Simulation summary

Task: estimate the r2SCAN result for PtAl2 (space group #225) (cubic fluorite, compressed along [111] with the remaining strain components free to relax).
Answer: transverse strain (perpendicular to the load and to [1-10], at 0.8% compressive strain) 0.3 %, transverse strain (perpendicular to the load and to [1-10], at 2% compressive strain) 0.7 %, transverse strain (perpendicular to the load and to [1-10], at 4% compressive strain) 1.4 % and transverse strain (perpendicular to the load and to [1-10], at 6% compressive strain) 2.1 %

Task: estimate the r2SCAN result for TiN (space group #225) (relaxed [111] tensile loading at a fixed hydrostatic pressure of 8 GPa, with the pressurized crystal as the stress and strain reference) (remark: past the first instability in r2SCAN).
Answer: transverse strain (perpendicular to the load and to [1-10], at 17.5% tensile strain) -3.3 %

Task: estimate the r2SCAN result for BaF2 (space group #225) (CaF2 prototype, tensile axis ∥ [100], all other σ_ij = 0).
Answer: transverse strain (perpendicular to the load and to [010], at 15% tensile strain) -4.2 %

Q: What does PBEsol give for Co (space group #194) (stretched along [0001], otherwise unconstrained) (remark: past the first instability in PBEsol)?
A: The transverse strain (perpendicular to the load and to [2-1-10], at 27.5% tensile strain) is -3.3 %, the transverse strain (perpendicular to the load and to [2-1-10], at 30% tensile strain) is -3.5 %, the transverse strain (perpendicular to the load and to [2-1-10], at 32.5% tensile strain) is -3.6 % and the transverse strain (perpendicular to the load and to [2-1-10], at 35% tensile strain) is -3.7 %.

Q: What does r2SCAN give for an ordered substitutional alloy with Se occupying 1/8 of the As sites in GaAs (space group #216) (F-43m Ga8As7Se cell, zero net charge, [111] tensile loading, transverse and shear stresses relaxed)?
A: The transverse strain (perpendicular to the load and to [1-10], at 13.2% tensile strain) is -2.1 %, the transverse strain (perpendicular to the load and to [1-10], at 13.8% tensile strain) is -2.1 %, the transverse strain (perpendicular to the load and to [1-10], at 14.4% tensile strain) is -2.1 % and the transverse strain (perpendicular to the load and to [1-10], at 15% tensile strain) is -2.1 %.

Task: estimate the r2SCAN result for GeTe (space group R3m) (polar rhombohedral structure, in tension along [10-11], other stresses relaxed).
Answer: transverse strain (perpendicular to the load and to [-12-10], at 13.8% tensile strain) -0.2 %, transverse strain (perpendicular to the load and to [-12-10], at 15% tensile strain) -0.1 % and transverse strain (perpendicular to the load and to [-12-10], at 17.5% tensile strain) 0.5 %

Q: What does r2SCAN give for Mo3Si (space group #223) (Cr3Si-type, uniaxial tension along [100], other stress components relaxed)?
A: The transverse strain (perpendicular to the load and to [010], at 1% tensile strain) is -0.2 %, the transverse strain (perpendicular to the load and to [010], at 2.5% tensile strain) is -0.6 %, the transverse strain (perpendicular to the load and to [010], at 5% tensile strain) is -1.1 %, the transverse strain (perpendicular to the load and to [010], at 7.5% tensile strain) is -1.5 %, the transverse strain (perpendicular to the load and to [010], at 10% tensile strain) is -2.0 % and the transverse strain (perpendicular to the load and to [010], at 12.5% tensile strain) is -2.4 %.

Q: What does r2SCAN give for TaN (space group P-6m2) (WC-type structure, in tension along [2-1-13], other stresses relaxed)?
A: The transverse strain (perpendicular to the load and to [01-10], at 1% tensile strain) is -0.2 %, the transverse strain (perpendicular to the load and to [01-10], at 2.5% tensile strain) is -0.6 %, the transverse strain (perpendicular to the load and to [01-10], at 5% tensile strain) is -1.1 %, the transverse strain (perpendicular to the load and to [01-10], at 7.5% tensile strain) is -1.7 %, the transverse strain (perpendicular to the load and to [01-10], at 10% tensile strain) is -2.2 % and the transverse strain (perpendicular to the load and to [01-10], at 12.5% tensile strain) is -2.8 %.